According to BEEF-vdW on rev-vdW-DF2 geometries, an ordered monolayer of the thiol C4H10S (R-SH → RS* + ½ H2, R = butyl) on (111) face of bare aluminum (areal density 4.15 nm⁻², 2-molecule supercell) (remark: not checked against measurements) has a work function of the uncoated surface of 4.27 eV. According to HSE, a complex of a vacant oxygen site and zinc on the aluminum site in α-Al₂O₃ (charge +2, spin 1/2, about C1 symmetry, nucleus: Al with 6 O at 1.84 to 2.00 Å, 1.87 Å from the atom with the most spin) (remark: the isotropic part lacks core polarization) has an isotropic ²⁷Al hyperfine coupling a of -11.3 MHz and an axial ²⁷Al hyperfine coupling b (A∥ = a + 2b) of -0.43 MHz. According to r2SCAN with semicore states, an O atom (bonded to 3 In and 1 Ga at 1.87 to 2.38 Å) in indium gallium oxide (amorphous, 3 In per 1 Ga) (defect-free, melt-quenched sample 8) (remark: such values missed their lab check; a learned potential made the glass) has a quadrupole coupling C_Q of ¹⁷O of 4.36 MHz. According to DD-PBE0 on HSE06 geometries, a complex of phosphorus on the germanium site and hafnium on the germanium site in α-quartz GeO₂ [P3₁21] (charge 0, spin 1/2, about C1 symmetry, nucleus: P with 4 O at 1.53 to 1.56 Å, part of the defect, 3.55 Å from the atom with the most spin) (remark: this charge is never the stable one; the isotropic part lacks core polarization) has an isotropic ³¹P hyperfine coupling a of -6.74 MHz and an axial ³¹P hyperfine coupling b (A∥ = a + 2b) of 1.37 MHz. At the HISS level, nitrogen on the oxygen site in m-ZrO₂ (O sublattice position coordinated by 3 Zr atoms, mean separation 2.09 Å, total spin magnetization 0 μB (charge state +1), 1 μB (charge state 0)) (remark: one charge is never the lowest (negative U); a lower electronic state was found; one vibration describes it poorly; from an extrapolated curve; such values missed their lab check) shows a Huang Rhys factor (charge 0, from the geometry of charge +1) of 110. At the r²SCAN level, an osmium interstitial in WSi₂ [I4/mmm] shows a Bader charge of Os of -3.19 e, a magnetic moment of Os of 0 μB, a relaxation volume of 29.1 Å³, a shortest Os-Si distance of 2.17 Å and a shortest Os-W distance of 2.67 Å. At the TASK level, O_i near SiO₂ on polar-face 4H-SiC (model 3) (0.7 Å into the amorphous SiO2 from interface 1, the Si face, (0001), of 4H-SiC against SiO2, bonded to 1 C + 1 Si at charge +2, bonded to 2 Si at charge -2) (remark: one site in one model; a charge may be bound only by the small cell; the same calculation in HSE06 missed its lab check) shows an effective correlation energy U (charge 0) of 3.47 eV and an effective correlation energy U (charge -1) of -0.13 eV. According to HSE06 on r2SCAN geometries, an O atom (bonded to 3 Ga; 3.09 Å from the defect) at an O vacancy holding one H (charge -1; as H on metal; the missing O was bonded to 1 Ga and 3 Zn; nearest metals Zn at 1.9 Å, Zn at 2.0 Å, Ga at 2.1 Å, Zn at 2.7 Å and Ga at 2.8 Å) in amorphous InGaZnO_x (In/Ga/Zn molar ratio 1/3/6) (remark: such values missed their lab check; a learned potential made the glass; metals trap two of the electrons, and in HSE06 such forms are almost never as stable as charge +1) has a quadrupole coupling C_Q of ¹⁷O of 5.23 MHz. According to B3LYP-D4/C-PCM with no outer waters, [La(C₆H₆O₇)(H₂O)₇]⁺(aq) (capped square antiprismatic, singlet, ligand bound by 2 carboxyl O, protonated at alcohol O and carboxyl O; ligand, in any protonation state: citrate) has a shortest bond length from La to the ligand's carboxyl O of 2.525 Å, a longest bond length from La to the ligand's carboxyl O of 2.578 Å, a shortest bond length from La to water of 2.654 Å and a longest bond length from La to water of 2.796 Å. At the PBEsol on HSE06 geometries level, a complex of aluminum on the yttrium site and aluminum on the yttrium site in cubic Y₂O₃ [Ia-3] (charge +1, spin 1/2, on the Y site with 6 O at a mean 2.28 Å and the Y site with 6 O at a mean 2.28 Å, about C1 symmetry, nucleus: O with 1 Al at 1.97 Å and 2 Y at 2.50 to 2.52 Å, with the most spin) (remark: a lower, rearranged state exists) shows an isotropic ¹⁷O hyperfine coupling a of -26.1 MHz, an axial ¹⁷O hyperfine coupling b (A∥ = a + 2b) of -94.1 MHz, a quadrupole coupling eQVzz/h of ¹⁷O of -9.64 MHz and a net spin on the atom (in its Voronoi cell) of 0.639 electrons. According to PBEsol on HSE06 geometries, a complex of lanthanum on the zirconium site and carbon on the oxygen site in HfZrO₄ [Pc] (polar orthorhombic phase, Hf and Zr in alternate (001) planes, charge 0, spin 1/2, on the O site with 1 Hf and 2 Zr at a mean 2.11 Å, about C1 symmetry, nucleus: O with 2 Hf at 2.15 to 2.18 Å and 2 Zr at 2.15 to 2.36 Å, 2.55 Å from the atom with the most spin) (remark: the sign means little, as η is near 1) has a quadrupole coupling eQVzz/h of ¹⁷O of -1.21 MHz. At the r²SCAN level, gallium on the tantalum site in TaSi₂ [P6₂22] (chemical-potential range limited by precipitation of the pure elements or by vacancies forming spontaneously, without other compounds as competing phases) (remark: not checked against measurements) shows a solution energy (Ta-rich, Ga from bulk Ga) of 4.48 eV and a solution energy (Si-rich, Ga from bulk Ga) of 3.11 eV.